Computed values

Task: estimate the r2SCAN+rVV10 result for the (100) ZnIn<sub>22</sub>SnO<sub>32</sub> surface (space group P-42m, no. 111).
Answer: surface energy σ 0.79 J m⁻²

Task: estimate the DFT-r2SCAN result for the (-211) HgCd<sub>3</sub>Sb<sub>3</sub>As<sub>2</sub>P<sub>3</sub> surface (space group P1, no. 1).
Answer: surface energy σ 0.44 J m⁻²

Q: What does r2SCAN+rVV10 give for the (010) CuInHfSe<sub>3</sub> surface (space group Cmcm, no. 63)?
A: The surface energy σ is 0.29 J m⁻².

Task: estimate the DFT-r2SCAN result for the (110) YTa<sub>2</sub>N<sub>4</sub> surface (space group Cmcm, no. 63).
Answer: surface energy σ 1.71 J m⁻²

Task: estimate the DFT-r2SCAN result for the (001) surface of YPO4 (space group P21/c).
Answer: surface energy σ 0.75 J m⁻²

Task: estimate the r2SCAN+rVV10 result for the (031) surface of LiGe2Br5 (space group Imm2).
Answer: surface energy σ 0.16 J m⁻²

Task: estimate the DFT-r2SCAN result for the (110) TlCu<sub>3</sub>In<sub>6</sub>SiTe<sub>13</sub> surface (space group P1, no. 1).
Answer: surface energy σ 0.28 J m⁻²

Task: estimate the DFT-r2SCAN result for the (100) LaScP<sub>2</sub>O<sub>2</sub>N<sub>4</sub> surface (space group C2/c, no. 15).
Answer: surface energy σ 1.08 J m⁻²